DFT results

PtPd₂Cu₉ (P4/mmm), -2% axial strain in the [100] direction | EAM (force field) | elastic strain energy 0.692 meV atom⁻¹ | tension-positive uniaxial stress -0.900 GPa
RbPrSe2 (R-3m) | r²SCAN | mean Fermi velocity ⟨vF⟩ 0.388 10⁵ m/s | spin polarisation of the electronic states near the Fermi level 100 % | largest single-site spin moment (m_max) 1.882 μB
La₂DyAg (I4/mmm) | HSE | net magnetic moment μ 1.41 μB per atom
Zr₁₀PdPt (C2/m) | EAM (force field) (remark: without LO-TO splitting) | ω_max(Γ) 210 1/cm